Calculated properties

| Compound | Theory | Length of the breaking Zr-N bond in the transition state [Å] | Imaginary frequency of the transition state (magnitude, rigid slab) [cm^-1] | net Bader charge of the adsorbate at the transition state [e] | ZPE correction to the forward barrier [eV] |
|---|---|---|---|---|---|
| reaction Zr(N(CH3)2)4* → Zr(N(CH3)2)3* + N(CH3)2* on Si-terminated ZrSi2(021) (axes c < a < b) | rev-vdW-DF2 | 3.31 | 36 | -0.55 | -0.03 |